crystal & symmetry & case & functional & remark & highest zone-center phonon [cm⁻¹] \\
\hline
Nb3Ti3C4N2 & P4mm, tetragonal & - & PET-OMAD-S (machine-learned potential) & without LO-TO splitting & 675 \\
SnY2La & P4/mmm, tetragonal & - & GGA-PBEsol & without LO-TO splitting & 149 \\
Mn2Fe2HfZrSi4 & C222 & - & SevenNet-0 (machine-learned potential) & doubtful: it relaxed to a cell whose proportions differ from the given one's by over 8%; without LO-TO splitting & 501 \\
CaZnSn & P63mc & at 0.5 GPa & SevenNet-l3i5 (machine-learned potential) & without LO-TO splitting & 182 \\